DFT-HSE06 run on interstitial O in amorphous In-Ga-Zn oxide (In:Ga:Zn = 2:3:1), at a site where it rests at charge 0 as a peroxide ion, with O bonded to In at 2.11 Å, In at 2.17 Å, and O bonded to In at 2.12 Å, In at 2.12 Å (remark: a learned potential made the glass; not checked against measurements, and a related check on crystals missed; a single hole may be bound too weakly; one site in one model; a lower form of another sort isn't counted) finished: transition level below conduction band (0/-1) = 0.99 eV, transition level below conduction band (-1/-2) = 1.64 eV, transition level above valence band (0/-1) = 1.51 eV, transition level above valence band (-1/-2) = 0.86 eV
HISS run on interstitial H in amorphous In-Ga-Zn oxide (In:Ga:Zn = 1:4:1), mean over sites (remark: a learned potential made the glass; not checked against measurements) finished: transition level below conduction band (+1/-1, counting only the hydride at -1) = -0.22 eV
DFT-r2SCAN run on interstitial O in amorphous Ga-Zn oxide (Ga:Zn = 1:5), at a site where it rests at charge 0 as a peroxide ion, with O bonded to Zn at 1.99 Å, Zn at 2.02 Å, and O bonded to Zn at 2.05 Å, Zn at 2.12 Å (remark: a learned potential made the glass; not checked against measurements, and a related check on crystals missed; a single hole may be bound too weakly; one site in one model) finished: transition level below conduction band (0/-1) = 1.21 eV, transition level below conduction band (-1/-2) = 0.76 eV, transition level above valence band (0/-1) = 0.09 eV, transition level above valence band (-1/-2) = 0.54 eV
HISS run on an O vacancy in amorphous InGaZnO4 (cooled at 3 K/ps), mean over samples (remark: a learned potential made the glass; not checked against measurements; some of its traps are shallow in r2SCAN, and may ionise in a larger cell) finished: transition level below conduction band (+2/0, between each charge's most stable site) = 0.06 eV
DFT-r2SCAN run on an interstitial O2 molecule in amorphous In-Ga-Zn oxide (In:Ga:Zn = 1:1:4), at a site beside a void where it rests at charge 0 as a triplet O2 molecule, with O bonded to no metal, and O bonded to Zn at 2.30 Å (remark: a learned potential made the glass; not checked against measurements, and a related check on crystals missed; one site in one model; includes a lasting rearrangement of the glass) finished: transition level below conduction band (0/-2) = 0.33 eV, transition level below conduction band (0/-1) = 0.48 eV, transition level below conduction band (-1/-2) = 0.19 eV
DFT-r2SCAN run on a-In-Ga-Zn-O (In:Ga:Zn = 2:1:3) containing an H_i defect, 162-atom model no. 2 (remark: a learned potential made the glass; not checked against measurements; the RPA puts such levels lower in energy) finished: transition level below conduction band (+1/-1, between each charge's most stable site, counting only the hydride at -1) = -1.10 eV, transition level below conduction band (+1/-1, between each charge's most stable site) = -0.82 eV
DD-PBE0 run on vacant O site in amorphous In–Ga–Zn oxide (In:Ga:Zn = 5:1:3), mean over samples (remark: a learned potential made the glass; not checked against measurements; some of its traps are shallow in r2SCAN, and may ionise in a larger cell) finished: transition level below conduction band (+2/0, between each charge's most stable site) = -0.17 eV
DFT-r2SCAN run on substitutional nitrogen impurity (N_O) in amorphous In-Ga-Zn-O of composition In:Ga:Zn = 4:2:3, at an O site with original In–O bond lengths of 2.05, 2.10 and 2.11 Å (remark: a learned potential made the glass; not checked against measurements, and a related check on crystals missed; the RPA puts such levels lower in energy; one site in one model) finished: transition level below conduction band (+1/-1) = 0.45 eV
HISS run on an O vacancy in amorphous Ga-Zn oxide (Ga:Zn = 1:2), 156-atom sample no. 4 (remark: a learned potential made the glass; not checked against measurements) finished: transition level below conduction band (+2/0, between each charge's most stable site) = 0.36 eV
HISS run on a-Ga-Zn-O (Ga:Zn = 2:1) containing an O_i defect, at a site where it rests at charge 0 as a peroxide ion, with O bonded to Ga at 1.89 Å, Zn at 2.10 Å, and O bonded to Ga at 1.95 Å, Zn at 2.16 Å, Zn at 2.22 Å (remark: a learned potential made the glass; not checked against measurements, and a related check on crystals missed; a single hole may be bound too weakly; one site in one model; includes a lasting rearrangement of the glass) finished: transition level below conduction band (0/-1) = 1.69 eV, transition level below conduction band (-1/-2) = 2.43 eV, transition level above valence band (0/-1) = 2.55 eV, transition level above valence band (-1/-2) = 1.81 eV
DD-PBE0 run on N on O's site in amorphous In-Ga oxide (In:Ga = 3:1), at an O site originally bonded to In at 2.14 Å, In at 2.19 Å, In at 2.28 Å (remark: a learned potential made the glass; not checked against measurements, and a related check on crystals missed; one site in one model) finished: transition level below conduction band (+1/-1) = 0.60 eV, transition level above valence band (+1/-1) = 2.51 eV
DD-PBE0 run on self-trapped holes (a peroxide at charge +2) in amorphous In-Ga-Zn oxide (In:Ga:Zn = 10:1:1), on atoms within a few Å of an O site at the top of the valence band, originally bonded to Zn at 1.99 Å, In at 2.00 Å, In at 2.05 Å (remark: a learned potential made the glass; not checked against measurements, and a related check on crystals missed; one site in one model; includes a lasting rearrangement of the glass) finished: transition level below conduction band (+2/0) = 1.57 eV, transition level above valence band (+2/0) = 1.22 eV
DD-PBE0 run on one F atom replacing one O atom in a-In₂O₃, in place of an O atom that was bonded to four In atoms at 2.12, 2.12, 2.18 and 2.25 Å (remark: a learned potential made the glass; not checked against measurements; one site in one model; the ion has left its site, so it's more like an interstitial near a neutral vacancy) finished: transition level below conduction band (+1/-1) = -1.16 eV
HISS run on N on O's site in amorphous In-Ga-Zn oxide (In:Ga:Zn = 1:2:1), at an O site originally bonded to Ga at 1.82 Å, Ga at 1.87 Å, In at 2.08 Å (remark: a learned potential made the glass; not checked against measurements, and a related check on crystals missed; one site in one model) finished: transition level below conduction band (+1/-1) = 1.61 eV, transition level above valence band (+1/-1) = 2.07 eV
DD-PBE0 run on N-for-O substitution in amorphous In-Ga oxide with 1 In to every 2 Ga, at the oxygen site bound to gallium at 1.81 and 1.86 Å and to indium at 2.06 Å before defect formation (remark: a learned potential made the glass; not checked against measurements, and a related check on crystals missed; one site in one model) finished: transition level below conduction band (+1/-1) = 1.42 eV, transition level above valence band (+1/-1) = 2.49 eV
DD-PBE0 run on interstitial H in amorphous In-Zn oxide (In:Zn = 1:3), mean over samples (remark: a learned potential made the glass; not checked against measurements; some of its traps are shallow in r2SCAN, and may ionise in a larger cell) finished: transition level below conduction band (+1/-1, between each charge's most stable site) = -0.65 eV